DFT results

r2SCAN+rVV10 predicts that the point defect Ca_{i} in CdHgTe2 (No. 160) has a change of the cell's net moment with one Ca atom added of 0.00 μB.